| compound | space group | method | remark | ΔE_mix vs. P4/mmm ZrZnAl2 and P4/mmm ZrZnIn2 [meV atom⁻¹] |
|---|---|---|---|---|
| ordered ZrZnAl0.5In1.5 | #69 | DFT-LDA | doubtful: it includes the strain energy of another functional's geometry | 17.81 |